Q: What does r2SCAN give for Li$_2$CN$_2$ [No. 139]?
A: The static k value is 10.4.

Q: What does r2SCAN+rVV10 give for Ag$_2$BiInTe$_4$ [No. 121]?
A: The static k value is 18.2.

Q: What does HSE06 give for Hg$_2$SO$_4$ [No. 5]?
A: The static k value is 11.1.

Q: What does HSE06 give for tetragonal BaO$_2$ [No. 139]?
A: The static k value is 15.8.
Experiment gives it a static permittivity of 10.7 (298 K, at 2 MHz).

Q: What does PBEsol give for Rb$_2$LiAlF$_6$ [No. 225]?
A: The static k value is 10.9.

Task: estimate the r2SCAN result for Na$_3$VS$_4$ [No. 217].
Answer: static k value 13.0

Q: What does r2SCAN+rVV10 give for Ta3O7F [Amm2]?
A: The static k value is 119.7.

Task: estimate the r2SCAN result for LiF [P63mc].
Answer: static k value 4.1
Measurements on LiF (Fm-3m) find a static permittivity of 9.27 (293 K, at 1 MHz).

Task: estimate the HSE06 result for Ca$_2$(CN$_2$)F$_2$ [No. 12].
Answer: static k value 5.8

Q: What does r2SCAN give for ZrNbO$_3$(PO$_4$) [No. 147]?
A: The static k value is 8.6.

Task: estimate the PBEsol result for KLi$_2$BO$_3$ [No. 38].
Answer: static k value 5.3

Q: What does r2SCAN give for Na2SiO3 [Cmc21]?
A: The static k value is 5.2.

Task: estimate the r2SCAN result for LaBiNb$_2$O$_8$ [No. 3].
Answer: static k value 50.1

Q: What does r2SCAN give for NaTbSi2O6 [P-1]?
A: The static k value is 7.5.

Task: estimate the r2SCAN+rVV10 result for SrThBr$_6$ [No. 51].
Answer: static k value 9.9

Q: What does r2SCAN+D4 give for ZrNF [R-3m]?
A: The static k value is 15.1.

Task: estimate the r2SCAN result for benitoite-type BaTiGe$_3$O$_9$.
Answer: static k value 12.7

Q: What does r2SCAN+D4 give for Te$_6$O$_{11}$Cl$_2$ [No. 4]?
A: The static k value is 17.6.

Task: estimate the r2SCAN result for LuAlF$_6$ [No. 11].
Answer: static k value 8.7

Q: What does HSE06 give for CaSi(BO3)2 [R-3]?
A: The static k value is 8.4.

Q: What does r2SCAN+rVV10 give for NaLi$_3$Zn$_2$Cl$_8$ [No. 11]?
A: The static k value is 6.7.

Q: What does PBEsol give for KScSe$_2$ [No. 166]?
A: The static k value is 15.1.

Task: estimate the r2SCAN result for Na$_2$PdSe$_2$ [No. 36].
Answer: static k value 12.5

Task: estimate the r2SCAN result for BeSnF$_4$ [No. 20].
Answer: static k value 8.4